Calculated properties

We ran HSE06 on an O vacancy with added N near the interface of amorphous Al2O3 on bixbyite In2O3(001) (4.7 Å into the bixbyite In2O3 from interface 1) (remark: one site in one model; a metastable level; this method missed its lab check) and found that its E_V-referenced ε(+3/+2) of bixbyite In2O3 is 1.36 eV.